1. monoclinic LuCu₅S₄ [No. 12], no spin: DFT (PBE) computed band gap 0.00 eV